DFT results

* GaP, $\mathrm{Li_{Ga}}$ center, lowest formation energy configuration for each q: DFT-r2SCAN (remark: not checked against measurements) lowest principal value of the elastic dipole (positive if it expands the crystal) (charge -1, Fermi level at the valence band top) -3.9 eV, middle principal value of the elastic dipole (positive if it expands the crystal) (charge -1, Fermi level at the valence band top) 2.4 eV, highest principal value of the elastic dipole (positive if it expands the crystal) (charge -1, Fermi level at the valence band top) 2.4 eV
* α-Al$_2$O$_3$, $\mathrm{Sb_{Al}}$ center, lowest formation energy configuration for each q: DFT-r2SCAN (remark: the supercell may bias an open shell's anisotropy; not checked against measurements) lowest principal value of the elastic dipole (positive if it expands the crystal) (charge -1, Fermi level at the valence band top) 16.1 eV, middle principal value of the elastic dipole (positive if it expands the crystal) (charge -1, Fermi level at the valence band top) 36.6 eV, highest principal value of the elastic dipole (positive if it expands the crystal) (charge -1, Fermi level at the valence band top) 36.6 eV
* β-Si$_3$N$_4$, $\mathrm{Si_{N}}$ center, lowest formation energy configuration for each q: DFT-r2SCAN (remark: the supercell may bias an open shell's anisotropy; not checked against measurements) lowest principal value of the elastic dipole (positive if it expands the crystal) (charge +2, Fermi level at the valence band top) 3.9 eV, middle principal value of the elastic dipole (positive if it expands the crystal) (charge +2, Fermi level at the valence band top) 29.0 eV, highest principal value of the elastic dipole (positive if it expands the crystal) (charge +2, Fermi level at the valence band top) 35.9 eV
* Rh, $\mathrm{Mn_{Rh}}$–$\mathrm{V_{Rh}}$ center, in the lowest-energy configuration along its migration path: DFT-PBEsol (remark: a rival form or path lies close; this method missed its lab check) lowest principal value of the elastic dipole (positive if it expands the crystal) -11.3 eV, middle principal value of the elastic dipole (positive if it expands the crystal) -11.2 eV, highest principal value of the elastic dipole (positive if it expands the crystal) -10.4 eV
* MgO, $\mathrm{Ti_{Mg}}$ center, lowest formation energy configuration for each q: DFT-HSE06 (remark: the supercell may bias an open shell's anisotropy; not checked against measurements) lowest principal value of the elastic dipole (positive if it expands the crystal) (charge +1, Fermi level at the valence band top) 0.9 eV, middle principal value of the elastic dipole (positive if it expands the crystal) (charge +1, Fermi level at the valence band top) 2.8 eV, highest principal value of the elastic dipole (positive if it expands the crystal) (charge +1, Fermi level at the valence band top) 2.8 eV
* cubic BN, $\mathrm{V_{N}}$ center, lowest formation energy configuration for each q: DFT-r2SCAN (remark: not checked against measurements) lowest principal value of the elastic dipole (positive if it expands the crystal) (charge 0) -8.0 eV, middle principal value of the elastic dipole (positive if it expands the crystal) (charge 0) -8.0 eV, highest principal value of the elastic dipole (positive if it expands the crystal) (charge 0) 7.7 eV
* polar orthorhombic HfO$_2$ [Pca2$_1$], $\mathrm{Be_{i}}$ center, in the lowest-energy configuration along its migration path: DFT-HSE06 (remark: not checked against measurements) lowest principal value of the elastic dipole (positive if it expands the crystal) (charge +2, Fermi level at the valence band top) -3.7 eV, middle principal value of the elastic dipole (positive if it expands the crystal) (charge +2, Fermi level at the valence band top) 6.5 eV, highest principal value of the elastic dipole (positive if it expands the crystal) (charge +2, Fermi level at the valence band top) 15.1 eV
* WC-type TaN, $\mathrm{S_{Ta}}$ center: RPBE (remark: a doubtful electronic state; not checked against measurements) lowest principal value of the elastic dipole (positive if it expands the crystal) 2.6 eV, middle principal value of the elastic dipole (positive if it expands the crystal) 5.8 eV, highest principal value of the elastic dipole (positive if it expands the crystal) 5.8 eV
* beta-Ga2O3 [C2/m], Al on Ga's site next to interstitial O, in its lowest form at each charge: DFT-r2SCAN (remark: the supercell may bias an open shell's anisotropy; not checked against measurements) lowest principal value of the elastic dipole (positive if it expands the crystal) (charge +1, Fermi level at the valence band top) 3.8 eV, middle principal value of the elastic dipole (positive if it expands the crystal) (charge +1, Fermi level at the valence band top) 5.9 eV, highest principal value of the elastic dipole (positive if it expands the crystal) (charge +1, Fermi level at the valence band top) 10.7 eV
* InGaZnO$_4$ [P2/m], $\mathrm{V_{In}}$ center, ordered cation sublattice, most stable configuration taken separately for each charge state: DFT-HSE06 (remark: a doubtful state; the supercell may bias an open shell's anisotropy; not checked against measurements) lowest principal value of the elastic dipole (positive if it expands the crystal) (charge 0) 1.7 eV, middle principal value of the elastic dipole (positive if it expands the crystal) (charge 0) 4.7 eV, highest principal value of the elastic dipole (positive if it expands the crystal) (charge 0) 14.6 eV
* GaN, $\mathrm{Si_{Ga}}$ center, lowest formation energy configuration for each q: DFT-HSE06 (remark: not checked against measurements) lowest principal value of the elastic dipole (positive if it expands the crystal) (charge +1, Fermi level at the valence band top) -7.9 eV, middle principal value of the elastic dipole (positive if it expands the crystal) (charge +1, Fermi level at the valence band top) -5.5 eV, highest principal value of the elastic dipole (positive if it expands the crystal) (charge +1, Fermi level at the valence band top) -5.5 eV
* monoclinic ZrO$_2$ [P2$_1$/c], $\mathrm{Sn_{Zr}}$ center, lowest formation energy configuration for each q: HSEsol (remark: not checked against measurements) lowest principal value of the elastic dipole (positive if it expands the crystal) (charge -2, Fermi level at the valence band top) 14.5 eV, middle principal value of the elastic dipole (positive if it expands the crystal) (charge -2, Fermi level at the valence band top) 16.3 eV, highest principal value of the elastic dipole (positive if it expands the crystal) (charge -2, Fermi level at the valence band top) 25.4 eV
* Ge, $\mathrm{H_{i}}$ center, in the lowest-energy configuration along its migration path: DFT-r2SCAN (remark: this method missed its lab check) lowest principal value of the elastic dipole (positive if it expands the crystal) (charge +1, Fermi level at the valence band top) 4.3 eV, middle principal value of the elastic dipole (positive if it expands the crystal) (charge +1, Fermi level at the valence band top) 4.3 eV, highest principal value of the elastic dipole (positive if it expands the crystal) (charge +1, Fermi level at the valence band top) 8.5 eV
* cubic In$_2$O$_3$, $\mathrm{O_{i}}$–$\mathrm{O_{i}}$ center, lowest formation energy configuration for each q: DFT-r2SCAN (remark: the pair may not be bound; not checked against measurements) lowest principal value of the elastic dipole (positive if it expands the crystal) (charge +2, Fermi level at the valence band top) 15.5 eV, middle principal value of the elastic dipole (positive if it expands the crystal) (charge +2, Fermi level at the valence band top) 17.9 eV, highest principal value of the elastic dipole (positive if it expands the crystal) (charge +2, Fermi level at the valence band top) 25.4 eV
* CuAu-I ordered InGaAs2 [P-4m2], As on Ga's site, an ordered alloy, in its lowest form at each charge: DD-r2SCAN (remark: not checked against measurements) lowest principal value of the elastic dipole (positive if it expands the crystal) (charge +1, Fermi level at the valence band top) 1.9 eV, middle principal value of the elastic dipole (positive if it expands the crystal) (charge +1, Fermi level at the valence band top) 5.1 eV, highest principal value of the elastic dipole (positive if it expands the crystal) (charge +1, Fermi level at the valence band top) 5.1 eV
* 4H-SiC, $\mathrm{Au_{i}}$ center, lowest formation energy configuration for each q: DFT-HSE06 (remark: not checked against measurements) lowest principal value of the elastic dipole (positive if it expands the crystal) (charge +1, Fermi level at the valence band top) 22.8 eV, middle principal value of the elastic dipole (positive if it expands the crystal) (charge +1, Fermi level at the valence band top) 26.6 eV, highest principal value of the elastic dipole (positive if it expands the crystal) (charge +1, Fermi level at the valence band top) 26.8 eV
* C [Fd$\bar{3}$m], $\mathrm{O_{C}}$–$\mathrm{O_{C}}$ center, lowest formation energy configuration for each q: DFT-HSE06 lowest principal value of the elastic dipole (positive if it expands the crystal) (charge +2, Fermi level at the valence band top) -2.2 eV, middle principal value of the elastic dipole (positive if it expands the crystal) (charge +2, Fermi level at the valence band top) -2.2 eV, highest principal value of the elastic dipole (positive if it expands the crystal) (charge +2, Fermi level at the valence band top) 27.8 eV
* AlN, $\mathrm{B_{Al}}$–$\mathrm{H_{i}}$ center, lowest formation energy configuration for each q: DD-r2SCAN (remark: not checked against measurements) lowest principal value of the elastic dipole (positive if it expands the crystal) (charge -1, Fermi level at the valence band top) -10.4 eV, middle principal value of the elastic dipole (positive if it expands the crystal) (charge -1, Fermi level at the valence band top) -3.2 eV, highest principal value of the elastic dipole (positive if it expands the crystal) (charge -1, Fermi level at the valence band top) 8.3 eV
* GaAs, $\mathrm{O_{As}}$–$\mathrm{V_{Ga}}$ center, lowest formation energy configuration for each q: DFT-HSE06 lowest principal value of the elastic dipole (positive if it expands the crystal) (charge -2, Fermi level at the valence band top) -17.1 eV, middle principal value of the elastic dipole (positive if it expands the crystal) (charge -2, Fermi level at the valence band top) -17.1 eV, highest principal value of the elastic dipole (positive if it expands the crystal) (charge -2, Fermi level at the valence band top) -8.1 eV
* Mo, $\mathrm{Ti_{Mo}}$–$\mathrm{V_{Mo}}$ center, in the lowest-energy configuration along its migration path: DFT-r2SCAN (remark: a rival form or path lies close; the same calculation in PBEsol missed its lab check) lowest principal value of the elastic dipole (positive if it expands the crystal) -9.8 eV, middle principal value of the elastic dipole (positive if it expands the crystal) -9.6 eV, highest principal value of the elastic dipole (positive if it expands the crystal) -9.4 eV
* ZnO, $\mathrm{Cu_{Zn}}$–$\mathrm{V_{Zn}}$ center, in the lowest-energy configuration along its migration path: DFT-r2SCAN (remark: a rival form or path lies close; the supercell may bias an open shell's anisotropy; not checked against measurements) lowest principal value of the elastic dipole (positive if it expands the crystal) (charge -2, Fermi level at the valence band top) -2.1 eV, middle principal value of the elastic dipole (positive if it expands the crystal) (charge -2, Fermi level at the valence band top) -0.1 eV, highest principal value of the elastic dipole (positive if it expands the crystal) (charge -2, Fermi level at the valence band top) 0.8 eV
* alpha-Ti, $\mathrm{Cu_{Ti}}$ center: RPBE (remark: the same calculation in PBEsol missed its lab check) lowest principal value of the elastic dipole (positive if it expands the crystal) -4.0 eV, middle principal value of the elastic dipole (positive if it expands the crystal) -4.0 eV, highest principal value of the elastic dipole (positive if it expands the crystal) -3.5 eV
* Au, $\mathrm{W_{Au}}$–$\mathrm{V_{Au}}$ center, in the lowest-energy configuration along its migration path: RPBE (remark: the same calculation in PBEsol missed its lab check) lowest principal value of the elastic dipole (positive if it expands the crystal) -7.5 eV, middle principal value of the elastic dipole (positive if it expands the crystal) -6.9 eV, highest principal value of the elastic dipole (positive if it expands the crystal) -6.9 eV
* TiN, $\mathrm{Pd_{Ti}}$ center: RPBE (remark: not checked against measurements) lowest principal value of the elastic dipole (positive if it expands the crystal) 8.2 eV, middle principal value of the elastic dipole (positive if it expands the crystal) 8.2 eV, highest principal value of the elastic dipole (positive if it expands the crystal) 11.2 eV
* InP, $\mathrm{Ga_{In}}$–$\mathrm{V_{In}}$ center, in the lowest-energy configuration along its migration path: DFT-PBEsol (remark: the same calculation in r2SCAN missed its lab check) lowest principal value of the elastic dipole (positive if it expands the crystal) (charge -3, Fermi level at the valence band top) -16.2 eV, middle principal value of the elastic dipole (positive if it expands the crystal) (charge -3, Fermi level at the valence band top) -15.8 eV, highest principal value of the elastic dipole (positive if it expands the crystal) (charge -3, Fermi level at the valence band top) -14.7 eV
* hexagonal La2O3 [P-3m1], Si on La's site next to a vacancy of O, in its lowest form at each charge: DD-r2SCAN (remark: not checked against measurements) lowest principal value of the elastic dipole (positive if it expands the crystal) (charge +1, Fermi level at the valence band top) -10.8 eV, middle principal value of the elastic dipole (positive if it expands the crystal) (charge +1, Fermi level at the valence band top) -9.2 eV, highest principal value of the elastic dipole (positive if it expands the crystal) (charge +1, Fermi level at the valence band top) 4.4 eV
* diamond cubic Si [Fd-3m], C on Si's site next to interstitial O, in its lowest form at each charge: DD-r2SCAN lowest principal value of the elastic dipole (positive if it expands the crystal) (charge 0) -13.8 eV, middle principal value of the elastic dipole (positive if it expands the crystal) (charge 0) -12.8 eV, highest principal value of the elastic dipole (positive if it expands the crystal) (charge 0) 1.1 eV
* alpha-quartz SiO$_2$ [P3$_2$21], $\mathrm{B_{i}}$ center, lowest formation energy configuration for each q: DFT-r2SCAN (remark: not checked against measurements) lowest principal value of the elastic dipole (positive if it expands the crystal) (charge +1, Fermi level at the valence band top) -9.9 eV, middle principal value of the elastic dipole (positive if it expands the crystal) (charge +1, Fermi level at the valence band top) 2.9 eV, highest principal value of the elastic dipole (positive if it expands the crystal) (charge +1, Fermi level at the valence band top) 21.4 eV
* rock salt TaC, $\mathrm{B_{i}}$ center, in the lowest-energy configuration along its migration path: RPBE (remark: a rival form or path lies close; not checked against measurements) lowest principal value of the elastic dipole (positive if it expands the crystal) 10.4 eV, middle principal value of the elastic dipole (positive if it expands the crystal) 10.4 eV, highest principal value of the elastic dipole (positive if it expands the crystal) 25.4 eV
* Ru, $\mathrm{W_{Ru}}$–$\mathrm{V_{Ru}}$ center, in the lowest-energy configuration along its migration path: RPBE (remark: a rival form or path lies close; the same calculation in PBEsol missed its lab check) lowest principal value of the elastic dipole (positive if it expands the crystal) -4.9 eV, middle principal value of the elastic dipole (positive if it expands the crystal) -3.5 eV, highest principal value of the elastic dipole (positive if it expands the crystal) -2.1 eV
* cubic Y2O3 [Ia-3], Ni on Y's site, in its lowest form at each charge: DFT-r2SCAN (remark: the supercell may bias an open shell's anisotropy; not checked against measurements) lowest principal value of the elastic dipole (positive if it expands the crystal) (charge 0) -17.3 eV, middle principal value of the elastic dipole (positive if it expands the crystal) (charge 0) -11.2 eV, highest principal value of the elastic dipole (positive if it expands the crystal) (charge 0) -9.1 eV
* rutile GeO2 [P42/mnm], As on Ge's site next to a vacancy of Ge, in its lowest form at each charge: DD-r2SCAN (remark: not checked against measurements) lowest principal value of the elastic dipole (positive if it expands the crystal) (charge -3, Fermi level at the valence band top) 3.3 eV, middle principal value of the elastic dipole (positive if it expands the crystal) (charge -3, Fermi level at the valence band top) 9.0 eV, highest principal value of the elastic dipole (positive if it expands the crystal) (charge -3, Fermi level at the valence band top) 13.0 eV